| formula | space group | method | result | lab value |
|---|---|---|---|---|
| ThHfO4 | I4_1/amd | r²SCAN+rVV10 | calculated density 10.44 g/cc; energy relative to competing phases 140 meV per atom; E_coh 7.99 eV atom⁻¹ | - |
| Nb2RuB2 | P4/mnc | DFT-r2SCAN | calculated density 8.64 g/cc; energy relative to competing phases 33 meV per atom; E_coh 7.00 eV atom⁻¹; total DOS at the Fermi energy 0.54 per eV per atom | - |
| LiVF5 | C2/c | r²SCAN+U | calculated density 2.97 g/cc; energy relative to competing phases 14 meV per atom | - |
| Hf3Ti2Rh3 | P6_3/mcm | DFT-r2SCAN | calculated density 11.22 g/cc; energy relative to competing phases 4 meV per atom; E_coh 6.32 eV atom⁻¹; total DOS at the Fermi energy 0.91 per eV per atom | - |
| CsI | Fm-3m | r²SCAN+rVV10 | calculated density 3.82 g/cc; E_coh 2.88 eV atom⁻¹ | CsI (CsCl structure, Pm-3m): density 4.525 g/cm³; CsI (Pm-3m): cohesive energy 2.7 eV per atom (from formation heats) |
| Fe2Co2Rh | R-3m | DFT-r2SCAN | calculated density 9.12 g/cc; energy relative to competing phases 48 meV per atom; E_coh 4.98 eV atom⁻¹; total DOS at the Fermi energy 0.48 per eV per atom | - |
| NaInTe2 | I4/mcm | r²SCAN+rVV10 | calculated density 5.29 g/cc; energy relative to competing phases -20 meV per atom; E_coh 2.93 eV atom⁻¹ | - |
| matlockite-type strontium fluoride iodide | - | DFT-PBE | calculated density 4.26 g/cc; energy relative to competing phases -23 meV per atom; E_coh 4.22 eV atom⁻¹ | - |
| Hf3Ni2Ir3B2 | Pbam | DFT-r2SCAN | calculated density 15.20 g/cc; energy relative to competing phases 147 meV per atom; E_coh 6.93 eV atom⁻¹; total DOS at the Fermi energy 0.48 per eV per atom | - |
| Li3Y2P3 | R-3m | r²SCAN+rVV10 | calculated density 3.43 g/cc; energy relative to competing phases 2 meV per atom; E_coh 4.37 eV atom⁻¹ | - |
| ThMg2 | I4/mmm | DFT-r2SCAN | calculated density 5.88 g/cc; E_coh 3.10 eV atom⁻¹; total DOS at the Fermi energy 0.665 per eV per atom | - |
| Cd2Fe(CN)6 | P-31m | DFT-r2SCAN | calculated density 3.33 g/cc; energy relative to competing phases 177 meV per atom; E_coh 5.27 eV atom⁻¹ | - |